| compound | symmetry | experiment | theory | remark | enthalpy of formation [eV per atom] |
|---|---|---|---|---|---|
| Li2BiVO6 | P4/m | - | r²SCAN | - | -1.65 |
| K<sub>2</sub>S<sub>5</sub>Si<sub>3</sub>Sr<sub>8</sub> | Fmm2, no. 42 | - | r²SCAN | - | -1.17 |
| D022 titanium trialuminide | - | formation enthalpy -146.4 kJ/mol, or -0.3793 eV/atom (DO22, 298 K) | PBE | - | -0.42 |
| As<sub>2</sub>Ga<sub>2</sub>Mg | R-3m, no. 166 | - | r²SCAN | doubtful: it includes the strain energy of another functional's geometry | -0.42 |